DFT (r2SCAN) gives Cr and Ti on each other's sites in Ti4Cr2Ge5 in Ibam (charge: 0) an antisite pair formation energy (nearby sites) of 0.20 eV.

r2SCAN with HSE06 band edges gives the Ti vacancy (VTi) in ZrTiO$_4$ in P2/c (at the allowed chemical potentials that minimize its formation energy) an E$_{form}$ (E$_F$ at midgap) of 4.57 eV.

DFT (r2SCAN) gives the (10-10) face of Y$_2$ScN$_3$ in P-3m1 (outermost layer YN, subsurface ScN) a surface energy of 2.7 J/m2.

r2SCAN with HSE06 band edges predicts that the B vacancy (VB) in MgB$_9$N in R-3m (Wyck. 18h, x/a = 0.11, y/b = 0.89, z/c = 0.54, allowed chemical potentials that minimize the defect's E$_f$) has an E$_{form}$ (E$_F$ at midgap) of 4.00 eV.